rev-vdW-DF2//r2SCAN+rVV10 predicts that the etch step (*O)SiF3 + FNO(g) → *ONO + SiF4(g) (FNO breaking the last Si-O back bond; once the site has reacted with 1 HF) on α-quartz SiO2(0001) with 9.7 geminal silanols per nm² (1.44 nm² cell) (remark: not checked against measurements) has an adsorption energy before reaction (negative if bound) of -0.25 eV, a reaction energy (from the separated reactants to the separated products) of 0.28 eV, a reaction energy (from the separated reactants to the separated products, at the best site found) of 0.06 eV and a reaction energy (from the separated reactants to the adsorbed products, before desorption) of -0.10 eV.